Ti$_{6}$PtZn (Pm$\bar{3}$) / r2SCAN meta-GGA / smallest titanium–titanium separation d$_{min}$: 2.51 Å / NN Ti–Pt separation: 2.82 Å / NN Ti–Zn separation: 2.82 Å
Ti3CoIr2 (Cmmm) / r2SCAN meta-GGA / NN Ti–Co separation: 2.59 Å / NN Ti–Ir separation: 2.63 Å
La8RuPd2C (P2/m) / r2SCAN meta-GGA / NN La–C separation: 2.63 Å / NN La–Ru separation: 2.84 Å / NN La–Pd separation: 2.90 Å
CaGaSn (P63/mmc) / r2SCAN meta-GGA / NN Ga–Sn separation: 2.74 Å / NN Ca–Ga separation: 2.98 Å / NN Ca–Sn separation: 3.29 Å